We ran the study of a defect in HSE06 (with r2SCAN+rVV10's lattice and size correction) on a H interstitial (H_i) in HgCd3S4 (P-43m) and found that its formation energy of interstitial H⁺ at the valence-band top, from H2 gas, by HSE06 is 0.00 eV. When interstitial H in Ag2HgSnS4 (Pmn21) is calculated with the study of a defect in HSE06 (with r2SCAN+rVV10's lattice and size correction), the formation energy of interstitial H⁺ at the valence-band top, from H2 gas, by HSE06 is 0.26 eV.